Simulation summary

When VMnC2 (No. 187) is calculated with rSCAN (remark: doubtful), the mean Fermi velocity is 2.535 10⁵ m/s.